Calculations on tetragonal Sr3Rh2S7 (I4/mmm) with PET-OMat-S (machine-learned potential) yield a lowest optical phonon frequency at Γ (imaginary shown as negative) of -127.9 cm-1.